NaCuVF7 in C2/c; HSE06; formation energy -2.74 eV/atom
LiMn8Al3B8 in P2/m; r2SCAN; magnetic moment 0.00 μB/atom
cubic Laves phase CaNi2 (111); r2SCAN; work function 2.70 eV
TaRu16Si15 in P4/mmm; r2SCAN; density 9.14 g/cm³; energy above competing phases 31 meV/atom; cohesive energy 6.21 eV/atom; states at Fermi level 0.17 per eV per atom
CrHfNSe2 in R-3m; r2SCAN+rVV10; volume 17.5 Å³/atom
YCuNiS4 in Pm; r2SCAN+rVV10; magnetic moment 0.00 μB/atom
Li3Nb3Mo4B20 in P2/m; r2SCAN; density 5.55 g/cm³; energy above competing phases 103 meV/atom; cohesive energy 6.16 eV/atom; states at Fermi level 0.21 per eV per atom
Tl2TiO5 in Pnma; HSE06; magnetic moment 0.00 μB/atom
Pt2TiGe in Pmm2; r2SCAN; volume 16.7 Å³/atom
NiInGaO4 in C2/c; r2SCAN+U; density 6.38 g/cm³
Ti7Si3 in P-1; r2SCAN; magnetic moment 0.00 μB/atom
Zr2Mn3Ni in P6_3/mmc; r2SCAN; largest atomic moment 3.29 μB; magnetisation 0.94 T; size of the spin polarisation at Fermi level 51 %; lead of parallel spins over the best other order 22 meV per magnetic atom
Fe2PdAg in I4/mmm; r2SCAN; magnetic moment 1.63 μB/atom
Cr3Co2SiC in Fd-3m; r2SCAN; formation energy -0.14 eV/atom
YPtIn in Pnma, (110) surface; r2SCAN; work function 3.74 eV
Cu2Mo2S5 in P-1; r2SCAN+rVV10; volume 17.0 Å³/atom
orthorhombic MnNiGe in Pnma; r2SCAN; volume 13.2 Å³/atom
NaIn4Ru3O14 in C2; HSE06; calculated band gap 2.04 eV
Ba4Bi2O in I4mm; r2SCAN+rVV10; volume 37.1 Å³/atom
B2O3 in Cmc2_1; HSE06; calculated band gap 9.91 eV [measured: B2O3 (amorphous): optical gap = 7.2 eV]
Sm2MoMn3Ge4 in P-4m2; r2SCAN; formation energy -0.56 eV/atom
Ga2HfTaN5 in Pna2_1; r2SCAN; formation energy -1.00 eV/atom
Co9H5 in I4/mmm; r2SCAN; volume 7.5 Å³/atom
NiSi9 in P-3; r2SCAN; volume 18.6 Å³/atom